Computed values

Crystal  Space group  Case  Method  Remark  Result
rock-salt zirconium carbide  Fm-3m  -  r2SCAN, for the best-conducting or the mean polarisation  above a zero of ε1 at 0.61 eV that is too damped to count  lowest plasmon excitation energy (polarization-averaged or polarized along the best-conducting direction) 15.92 eV
LaYO3  P3m1  -  r²SCAN  -  net spin moment 0.00 μB per atom
Fe₆Ga₂Al  C2/m  -  r²SCAN  -  ρ_calc 7.40 g/cm³; energy relative to competing phases 27 meV/atom; cohesion energy 4.27 eV atom⁻¹; electronic density of states at the Fermi level N(EF) 0.41 per eV per atom
ZrCu2Al5  I4/mmm  -  r²SCAN  -  net spin moment 0.00 μB per atom
discandium carbide  P-3m1  gap: HSE06, wavelength: 193, period: 100, width: 30, height: 150  Meep, on r2SCAN  -  WGP ER (λ = 193 nm) 25.9 dB; optical transmission through the wire-grid polarizer (WGP) at 193 nm 28 %
HgBeTe₂  I-42d  -  PBEsol, with HSE06's band energies  -  momentum relaxation time τm of electrons 58 fs; electron mobility μe along the most favorable axis, from full electron–phonon matrix elements 600 cm2/V·s; magnitude of the Seebeck coefficient at an electron concentration of 10¹⁸ cm⁻³ in that model 270 μV K⁻¹; conduction-band density-of-states mass from the HSE06 band structure 0.18 m_0; μe ⊥ c (tetragonal, trigonal or hexagonal) 600 cm2/V·s; electron mobility weighted by the density-of-states effective mass to the power 3/2 41 cm2/V·s
Zn₂Sn₂AsP₃  C2  -  r²SCAN  -  modulus of rigidity (G) 42 GPa; Young's modulus E 104 GPa
Fe₈Ga₂Sn  C2/m  -  r²SCAN  -  average volume per atom 13.0 Å3/atom
Cu2MgSiTe4  I-4  -  HSE  -  formation enthalpy -0.40 eV atom⁻¹
SrAl₂SiO₃N₂  P2₁2₁2₁  -  r2SCANh  -  static dielectric constant κ 10.4
La₃TlO  Pm-3m  -  r²SCAN  -  ratio of the second-largest to the largest principal plasma energy 1; flat-surface solar absorptance 42 %; visible light transmission (VLT) at 200 nm film thickness 0.00 %; LSPR quality factor −ε′/ε″ (λ = 555 nm) 0.24; R at 555 nm 54 %; polarised reflectance contrast ΔR at 555 nm 0 points
Zr2AgCd  P4mm  -  r²SCAN  -  bulk elastic modulus 104 GPa
Hf₃N  P6₃22  element: Hf  r²SCAN  -  average screening-induced shift of the hafnium 4f7/2 level 0.18 eV
Bi₂FeGaO₆  R3  -  r2SCAN+U  -  frequency of the softest optical mode at the Brillouin-zone center 81 cm-1
Sr2CuGa  Amm2  -  G0W0 from r2SCAN  -  excited-electron lifetime at 2 eV from one-shot GW 3.2 fs; mean free path for inelastic scattering of 2 eV electrons at the G0W0 level 1.3 nm; mean free path for inelastic scattering of 5 eV electrons at the G0W0 level 0.5 nm; hot-hole lifetime at 2 eV (G0W0) 2.7 fs; inelastic mean free path (IMFP) of 2 eV holes from G₀W₀ 1.0 nm
gold(III) selenide  Fdd2  -  TASK  -  theoretical TASK lowest direct band gap minus fundamental band gap 0.14 eV